We ran HSE06 on cadmium zinc selenide (CdZn$_{4}$Se$_{5}$) in R3m (-2.25% equibiaxial strain in (0001), other strain components zero) and found that its minimum optical phonon frequency ω$_{min}$ at the Γ point (imaginary modes negative) is 30.11 1/cm.

When thortveitite-type Sc$_{2}$Si$_{2}$O$_{7}$ (ε_[001] = -0.5%, uniaxial) is calculated with PBEsol, the minimum optical phonon frequency ω$_{min}$ at the Γ point (imaginary modes negative) is 135.9 1/cm, the one-third of the trace of the high-frequency dielectric tensor is 3.598 and the static refractive index n(0) averaged over directions is 1.897. In experiments on unstrained Sc2Si2O7 (thortveitite, C2/m), the refractive index is 1.793 (single crystal, at 589 nm, middle principal value).

We ran SevenNet-0 (machine-learned potential) on titanium copper silicide (TiCu$_{2}$Si) in F-43m and found that its minimum optical phonon frequency ω$_{min}$ at the Γ point (imaginary modes negative) is 134.1 1/cm.

We ran r2SCAN on InTaO4 in Cmmm (+2% uniaxial strain along [100]) and found that its minimum optical phonon frequency ω$_{min}$ at the Γ point (imaginary modes negative) is 64.16 1/cm, its κ$_{l}$,avg (300 K) is 18.05 W/m·K and its directionally averaged lattice thermal conductivity at 300 K without isotope scattering is 18.07 W/m·K.

We ran r2SCAN on NbIr in P4/mmm (-1% uniaxial strain along [100]) and found that its minimum optical phonon frequency ω$_{min}$ at the Γ point (imaginary modes negative) is 148.2 1/cm.

We ran PBEsol on Pb3SnSTe3 in R3m and found that its minimum optical phonon frequency ω$_{min}$ at the Γ point (imaginary modes negative) is 35.63 1/cm.

We ran rVV10 on Sn2ZrS4Te2 in P3m1 and found that its minimum optical phonon frequency ω$_{min}$ at the Γ point (imaginary modes negative) is 15.61 1/cm.

When HfBaAs$_{2}$O$_{8}$ in C2/m is calculated with r2SCAN, the minimum optical phonon frequency ω$_{min}$ at the Γ point (imaginary modes negative) is 27.09 1/cm, the one-third of the trace of the high-frequency dielectric tensor is 3.041 and the static refractive index n(0) averaged over directions is 1.744.

We ran PET-OMAD-S (machine-learned potential) on SrMgAu2Si2 in P-3m1 and found that its minimum optical phonon frequency ω$_{min}$ at the Γ point (imaginary modes negative) is 51.08 1/cm.

We ran HSE06 on vanadium phosphide (VP) in I4$_{1}$md (cell parameters taken from WP) and found that its minimum optical phonon frequency ω$_{min}$ at the Γ point (imaginary modes negative) is 191.6 1/cm.

When zirconium platinum antimonide (Zr$_{6}$PtSb$_{2}$) in P-62m (+3.6% equibiaxial strain in (11-20), other strain components zero) is calculated with SevenNet-l3i5 (machine-learned potential), the minimum optical phonon frequency ω$_{min}$ at the Γ point (imaginary modes negative) is 53.58 1/cm.

When MnCr2SnO6 in R3 is calculated with rigid-ion Morse (force field), the minimum optical phonon frequency ω$_{min}$ at the Γ point (imaginary modes negative) is 178.5 1/cm.

We ran SOGGA on strontium tin nitride (SrSnN$_{2}$) in I-42d and found that its minimum optical phonon frequency ω$_{min}$ at the Γ point (imaginary modes negative) is 115.8 1/cm.

When Cd$_{3}$Be$_{2}$STe$_{4}$ in Imm2 is calculated with PBEsol, the minimum optical phonon frequency ω$_{min}$ at the Γ point (imaginary modes negative) is 29.58 1/cm.

When Zn$_{2}$Cd$_{3}$S$_{4}$Se in R3m is calculated with Stillinger-Weber (force field), the minimum optical phonon frequency ω$_{min}$ at the Γ point (imaginary modes negative) is 47.43 1/cm.

We ran r2SCAN on Al$_{2}$AuS$_{3}$I in Cm and found that its minimum optical phonon frequency ω$_{min}$ at the Γ point (imaginary modes negative) is -54.01 1/cm, its one-third of the trace of the high-frequency dielectric tensor is 5.503 and its static refractive index n(0) averaged over directions is 2.346.